First-principles data

[r²SCAN+SOC] barium lutetium tantalate (Ba₂LuTaO₆) (Fm-3m, #225), electrons: S at carrier concentration 1e+18 cm⁻³ and T = 900 K = -728 μV K⁻¹, S at carrier concentration 1e+19 cm⁻³ and T = 900 K = -530 μV K⁻¹, S at carrier concentration 1e+20 cm⁻³ and T = 900 K = -335 μV K⁻¹, S at carrier concentration 1e+21 cm⁻³ and T = 900 K = -159 μV K⁻¹
[r²SCAN+SOC] CuGaI4 (I-4), holes: S at carrier concentration 1e+18 cm⁻³ and T = 900 K = 735 μV K⁻¹, S at carrier concentration 1e+19 cm⁻³ and T = 900 K = 537 μV K⁻¹, S at carrier concentration 1e+20 cm⁻³ and T = 900 K = 340 μV K⁻¹, S at carrier concentration 1e+21 cm⁻³ and T = 900 K = 156 μV K⁻¹
[HSE06+SOC] tetragonal sodium thiophosphate (P-42₁c, #114), holes: S at carrier concentration 1e+18 cm⁻³ and T = 900 K = 753 μV K⁻¹, S at carrier concentration 1e+19 cm⁻³ and T = 900 K = 555 μV K⁻¹, S at carrier concentration 1e+20 cm⁻³ and T = 900 K = 358 μV K⁻¹, S at carrier concentration 1e+21 cm⁻³ and T = 900 K = 168 μV K⁻¹
[HSE06+SOC] Ba3P4 (Fdd2), electrons: S at carrier concentration 1e+18 cm⁻³ and T = 900 K = -644 μV K⁻¹, S at carrier concentration 1e+19 cm⁻³ and T = 900 K = -471 μV K⁻¹, S at carrier concentration 1e+20 cm⁻³ and T = 900 K = -277 μV K⁻¹, S at carrier concentration 1e+21 cm⁻³ and T = 900 K = -106 μV K⁻¹
[r²SCAN+SOC] silver indium gallium selenide Ag₂InGaSe₄ (I-4, #82), holes (remark: The undoped crystal's own electrons and holes change the coefficient by 10 μV/K or more up to 10¹⁸ per cm³ at 600 K and up to 10¹⁹ at 900 K, and the second set's often at heavier doping and lower temperature too. Those values, of which some even have their sign reversed, hang on the gap, and on giving electrons and holes the same relaxation time. r2SCAN usually makes a gap too narrow. HSE06 gives these bands a gap of 1.15 eV): S at carrier concentration 1e+18 cm⁻³ and T = 900 K = -66 μV K⁻¹, S at carrier concentration 1e+19 cm⁻³ and T = 900 K = 467 μV K⁻¹, S at carrier concentration 1e+20 cm⁻³ and T = 900 K = 311 μV K⁻¹, S at carrier concentration 1e+21 cm⁻³ and T = 900 K = 148 μV K⁻¹
[HSE06+SOC] barium molybdate (BaMoO₄) (P2₁/m, #11), holes: S at carrier concentration 1e+18 cm⁻³ and T = 900 K = 837 μV K⁻¹, S at carrier concentration 1e+19 cm⁻³ and T = 900 K = 638 μV K⁻¹, S at carrier concentration 1e+20 cm⁻³ and T = 900 K = 440 μV K⁻¹, S at carrier concentration 1e+21 cm⁻³ and T = 900 K = 241 μV K⁻¹
[r²SCAN+SOC] Cu(C4H4N2)(SCN) (P21), holes: S at carrier concentration 1e+18 cm⁻³ and T = 900 K = 765 μV K⁻¹, S at carrier concentration 1e+19 cm⁻³ and T = 900 K = 572 μV K⁻¹, S at carrier concentration 1e+20 cm⁻³ and T = 900 K = 373 μV K⁻¹, S at carrier concentration 1e+21 cm⁻³ and T = 900 K = 172 μV K⁻¹
[r²SCAN+SOC] aluminum tin selenide AlSnSe₂ (I4/mcm, #140), holes (remark: The undoped crystal's own electrons and holes change the coefficient by 10 μV/K or more up to 10²¹ per cm³ at 300 K, up to 10²¹ at 600 K and up to 10²¹ at 900 K, and the second set's often at heavier doping and lower temperature too. Those values, of which some even have their sign reversed, hang on the overlap, and on giving electrons and holes the same relaxation time. r2SCAN can close a real gap. HSE06 gives these bands no gap): S at carrier concentration 1e+18 cm⁻³ and T = 900 K = -8 μV K⁻¹, S at carrier concentration 1e+19 cm⁻³ and T = 900 K = -8 μV K⁻¹, S at carrier concentration 1e+20 cm⁻³ and T = 900 K = -9 μV K⁻¹, S at carrier concentration 1e+21 cm⁻³ and T = 900 K = -10 μV K⁻¹